Simulation summary

Within r²SCAN, a (100)-oriented surface of θ-Al2O3 (17.2 Å film) is found to have an EA of 1.88 eV. In experiments on Al2O3 (phase not stated), the electron affinity is 1.35 eV.
A (010)-oriented surface of Ca2GeS4 (Fddd) (12.1 Å film) was studied in TM, where its EA equals 3.69 eV.
Within GGA-PBEsol, a (100)-oriented surface of Ga2In3As2Sb3 (I-4m2) (8.7 Å film) is found to have an EA of 4.18 eV.
Within HISS, a nanosheet of Re2SSeTe2 (P-1) (2 layers) is found to have an EA of 3.99 eV.
Within HLE16, the (001) surface of BaMoO4 (P21/m) (22.4 Å film) is found to have an EA of 3.13 eV.
Within HSE, a (100)-oriented surface of GaCd2AgO4 (I-42m) (12.8 Å film) is found to have an EA of 6.21 eV.
Within optPBE-vdW, a (11-20)-oriented surface of FeNaCs2H6 (P-3m1) (12.3 Å film) is found to have an EA of 2.35 eV.
Within r2SCAN+rVV10, the (010) surface of Fe2P2O7 (P21/c) (9.8 Å film) is found to have an EA of 3.46 eV.
Within LDA, a (010)-oriented surface of Ga2HgSe2 (C2/m) (7.5 Å film) is found to have an EA of 4.11 eV.
A (100)-oriented surface of CdCs2GeTe4 (I-42m) (9.0 Å film) was studied in HSE, where its EA equals 3.53 eV.
A nanosheet of PdGeSe4 was studied in LDA, where its EA equals 5.38 eV.
A (010)-oriented surface of anticotunnite Li2O (6.2 Å film) was studied in r2SCAN+rVV10, where its EA equals 1.14 eV.
Within HSE, a (100)-oriented surface of Al2GaN3 (I-4m2) (6.3 Å film) is found to have an EA of 3.03 eV.
Within LDA, a sheet of SrGe2P2 (R-3m) (2 layers) is found to have an EA of 4.15 eV.
A sheet of RhPoAt (C2/m) (1 layer) was studied in rev-vdW-DF2, where its EA equals 3.89 eV.
A nanosheet of ZrBrCl (R3m) (1 layer) was studied in BEEF-vdW (remark: doubtful), where its EA equals 3.58 eV.
A (010)-oriented surface of SnZnCu2SeTe3 (Cm) (8.5 Å film) was studied in GGA-PBEsol, where its EA equals 3.71 eV.
A (001)-oriented surface of CoTeO3 (Pnma) (7.9 Å film) was studied in HSE (remark: not the ground state), where its EA equals 2.91 eV.
A (100)-oriented surface of AuAgRb2H6 (I4/mmm) (5.8 Å film) was studied in WC, where its EA equals 1.89 eV.
Within r²SCAN, the (11-20) surface of SrCaNCl (R3m) (11.2 Å film) is found to have an EA of 1.30 eV.
A (110)-oriented surface of HgSr2Ge (Fm-3m) (10.9 Å film) was studied in AM05, where its EA equals 1.85 eV.
A (100)-oriented surface of GeS2 (Fdd2) (11.9 Å film) was studied in N12-SX (remark: doubtful: the cells may differ in a second way, such as a distortion that only some of them made, so their differences needn't come from the stated change), where its EA equals 4.01 eV.
Within r²SCAN, a (100) thin film of AlAgO2 (about 11 Å thick, with Au for the outermost Ag) is found to have an EA of 4.21 eV.
A (100)-oriented surface of AgScSe2 (P2_12_12_1) (4.0 Å film) was studied in HISS+SOC, where its EA equals 3.55 eV.
A (010)-oriented surface of GaAgTe2 (P2_1/c) (8.2 Å film) was studied in r²SCAN, where its EA equals 3.92 eV.
A (101)-oriented surface of Ga2InTe4 (I-42m) (10.9 Å film) was studied in AM05, where its EA equals 4.47 eV.
Within r²SCAN, a (11-20)-oriented surface of BaKSb (P6_3/mmc) (8.9 Å film) is found to have an EA of 2.35 eV.
Within AM05, a nanosheet of Pt3S2TeSe3 (remark: doubtful) is found to have an EA of 4.58 eV.
A (100)-oriented surface of PtCs2F4Cl2 (I4/mmm) (7.0 Å film) was studied in GGA-PBEsol, where its EA equals 4.53 eV.
A (001)-oriented surface of PtNi2F8 (C2/m) (4.2 Å film) was studied in GGA-PBEsol (remark: not the ground state), where its EA equals 5.86 eV.
Within r2SCAN+D3(BJ), a nanosheet of BiSb3Se4Te2 (Cm) (2 layers) (remark: doubtful) is found to have an EA of 4.62 eV.
A (110)-oriented surface of CaBa2SeO6 (Fm-3m) (5.8 Å film) was studied in HSE, where its EA equals 2.51 eV.